Formula; Symmetry; Case; Theory; Remark; Result; observed
tetragonal calcium iron oxide CaFe₂O₄; I4₁/amd, No. 141; -; PET-OMat-S (machine-learned potential); doubtful: it relaxed to a cell whose proportions differ from the given one's by over 8%; min. optical phonon freq. at Γ (imag. as negative) 145.1 cm^-1; -
monoclinic HfSSe; P2/m, No. 10; -1% uniaxial strain along [001]; PBE+D3(BJ); -; cell volume per atom 22.8 Å³/atom; -
AlI3O9; P63; on the lattice of GaI3O9; DFT (LDA); doubtful: it relaxed to a cell whose proportions differ from the given one's by over 8%; calculated band gap 2.01 eV; -
Pd3Al; Pm-3m; on the lattice of Ni3Al; PET-OMat-S (machine-learned potential); without LO-TO splitting; highest-frequency Γ mode without LO–TO splitting 417 cm^-1; -
orthorhombic gallium aluminum phosphide Ga₃AlP₄; Amm2, No. 38; -2% biaxial strain in the (001) plane; PBEsol+D3; -; calculated smallest valence-to-conduction band gap at the same k-point 1.526 eV; -
HfSeTe; -; two-dimensional structure, +0.75% biaxial strain in its plane; DFT-PBEsol; without LO-TO splitting; highest-frequency Γ mode without LO–TO splitting 207 cm^-1; -
cubic perovskite SrTiO₃; -; -; DFT (LDA); -; calculated smallest valence-to-conduction band gap at the same k-point 2.093 eV; smallest direct gap = 3.75 eV (cubic perovskite)
tetragonal cadmium zinc oxide CdZnO₂; P-4m2, No. 115; -; optB88-vdW; -; min. optical phonon freq. at Γ (imag. as negative) 103.1 cm^-1; -